DFT results

VO [R-3m]; r2SCAN+U; density: 5.50 g/cc; vs measured: VO (rock-salt, Fm-3m): density 5.758 g/cm³ (287 K)
Ru2ZnB2 [Cmmm]; r²SCAN; density: 9.15 g/cc; decomposition energy (negative if stable): 91 meV/atom; cohesive energy (E_coh): 5.51 eV per atom; DOS at the Fermi level: 0.35 per eV per atom
Fe8Rh11 [I4/mmm]; r²SCAN; density: 10.15 g/cc; decomposition energy (negative if stable): 35 meV/atom; cohesive energy (E_coh): 5.28 eV per atom; DOS at the Fermi level: 0.70 per eV per atom
CdS2O7 [P1]; r²SCAN; density: 3.30 g/cc; cohesive energy (E_coh): 4.09 eV per atom
SrPt2Sb2 [P4/nmm]; r2SCAN+rVV10; density: 10.38 g/cc; decomposition energy (negative if stable): -11 meV/atom; cohesive energy (E_coh): 4.79 eV per atom; DOS at the Fermi level: 0.50 per eV per atom
HfFeSi [Pnma]; r²SCAN; density: 9.75 g/cc; decomposition energy (negative if stable): -61 meV/atom; cohesive energy (E_coh): 5.92 eV per atom; DOS at the Fermi level: 0.20 per eV per atom
Li4Ag2Sn [C2/m]; r2SCAN+rVV10; density: 5.07 g/cc; decomposition energy (negative if stable): 53 meV/atom; cohesive energy (E_coh): 2.57 eV per atom; DOS at the Fermi level: 0.30 per eV per atom
L12 Pt3Zn; r²SCAN; density: 18.29 g/cc; decomposition energy (negative if stable): -14 meV/atom; cohesive energy (E_coh): 4.99 eV per atom; DOS at the Fermi level: 0.91 per eV per atom
K2TiBr6 [P21/c]; r2SCAN+rVV10; density: 3.69 g/cc; decomposition energy (negative if stable): -48 meV/atom; cohesive energy (E_coh): 3.41 eV per atom
YSI [Pmmn]; r2SCAN+D3; density: 4.01 g/cc; decomposition energy (negative if stable): -9 meV/atom; vs measured: YSI (hexagonal): density 4.03 g/cm³ (X-ray density)
TmYbPt6B2 [P4mm]; PBE; density: 16.01 g/cc; decomposition energy (negative if stable): -1 meV/atom; DOS at the Fermi level: 0.68 per eV per atom
cubic SrGeO3; r²SCAN; density: 6.27 g/cc; vs measured: SrGeO3 (triclinic, P-1): density 4.47 g/cm³ (direct density measurement)
SrCO3 [P41212]; r²SCAN; density: 3.80 g/cc; decomposition energy (negative if stable): 62 meV/atom; cohesive energy (E_coh): 5.99 eV per atom; vs measured: SrCO3 (strontianite, Pnma): density 3.736 g/cm³ (298 K)
MnTcF6 [P42nm]; r²SCAN; density: 3.94 g/cc; cohesive energy (E_coh): 4.47 eV per atom
antifluorite Cu2S; r²SCAN; density: 6.26 g/cc; decomposition energy (negative if stable): 97 meV/atom; cohesive energy (E_coh): 3.71 eV per atom; DOS at the Fermi level: 0.01 per eV per atom; vs measured: density 5.6 g/cm³ (β, cubic CaF2 type); Cu2S (phase not stated): cohesive energy 3.55 eV per atom (heats of formation)
LiMg2Ga [Fm-3m]; r²SCAN; density: 2.87 g/cc; cohesive energy (E_coh): 2.16 eV per atom; DOS at the Fermi level: 0.222 per eV per atom
TaOsSb [F-43m]; r²SCAN; density: 13.78 g/cc; cohesive energy (E_coh): 6.55 eV per atom
CaBe2Ge2-type ThCo2P2; r²SCAN; density: 9.32 g/cc; decomposition energy (negative if stable): -62 meV/atom; cohesive energy (E_coh): 5.47 eV per atom; DOS at the Fermi level: 0.29 per eV per atom
NaFe2F6 [P2]; r2SCAN+U; density: 3.71 g/cc
Rb2VF6 [C2/m]; r2SCAN+U; density: 3.93 g/cc; decomposition energy (negative if stable): -46 meV/atom
CaHg2 [Fd-3m]; PBE; density: 9.23 g/cc; cohesive energy (E_coh): 1.08 eV per atom; DOS at the Fermi level: 0.52 per eV per atom
V2CoB6 [P6/mmm], non-spin-polarized; r²SCAN; density: 5.43 g/cc; cohesive energy (E_coh): 6.13 eV per atom; DOS at the Fermi level: 0.56 per eV per atom
Cs2PdBr4Cl2 [I4/mmm]; r²SCAN; density: 4.22 g/cc; decomposition energy (negative if stable): 2 meV/atom; cohesive energy (E_coh): 2.76 eV per atom
NiNbF6 [P-1]; r2SCAN+U; density: 4.15 g/cc